DFT results

| Compound | Symmetry | System | Theory | Remark | Result |
|---|---|---|---|---|---|
| tetragonal Si2W | #139 | Ti on the Si site, chemical potentials bounded by the elemental phases or spontaneous vacancy formation, competing compounds not considered | PBEsol on r2SCAN geometries | not checked against measurements; may not be converged with the cell's size | solution energy of Ti under W-rich conditions, relative to bulk Ti 0.48 eV; solution energy of Ti under Si-rich conditions, relative to bulk Ti 1.15 eV |
| polar orthorhombic (Pca21) ZrO2 with Y on 6.25% of the cation sites and compensating vacancies on 1.56% of the O sites | - | (001) film at -2% biaxial strain, one quasi-random Zr30Y2O63 cell, uniform polarization reversal through the tetragonal structure | LDA | the same calculation in r2SCAN+rVV10 missed its lab check; real films switch at far lower fields | forward-switching intrinsic Ec, from the steepest gradient of the energy–polarization path 10.2 MV/cm; backward-switching intrinsic Ec, from the steepest gradient of the energy–polarization path 9.7 MV/cm |
| Au grown pseudomorphically on Pt(110) | - | - | r2SCAN+rVV10 | - | in-plane biaxial strain relative to the film's own bulk fcc (110) (positive = tensile) -4.3 % |
| TiH⁻ → H⁻ + Ti (gas phase) | - | - | ωB97M-V//ωB97X-D3(BJ) | not checked against measurements; a ground state's spin is unsure | 0 K dissociation energy 2.18 eV |